Nb-Mo-Ir-Al compound NbMoIr2Al4 (P-4m2) by DFT (PBEsol) → C33 271.4 GPa, C44 86.35 GPa, Poisson's ratio νH in the Hill approximation 0.339
barium silver gallium germanide BaAg2GaGe (I4mm) by DFT (PBEsol) → C33 94.24 GPa, C44 35.41 GPa, Poisson's ratio νH in the Hill approximation 0.302, speed of sound (longitudinal, polycrystalline) 3.758 km/s, polycrystalline transverse sound velocity 2.003 km/s, Debye temperature derived from elastic moduli 236.7 K
lanthanum zirconium boride LaZrB4 (P6/mmm) by DFT (PBEsol) → C33 391.8 GPa, C44 176.6 GPa, Poisson's ratio νH in the Hill approximation 0.143, speed of sound (longitudinal, polycrystalline) 7.952 km/s, polycrystalline transverse sound velocity 5.134 km/s, Debye temperature derived from elastic moduli 739.9 K
tantalum niobium indium carbide TaNbInC (P-6m2) by DFT (PBEsol) → C33 299.0 GPa, C44 116.5 GPa, Poisson's ratio νH in the Hill approximation 0.246, speed of sound (longitudinal, polycrystalline) 5.492 km/s, polycrystalline transverse sound velocity 3.185 km/s, Debye temperature derived from elastic moduli 423.1 K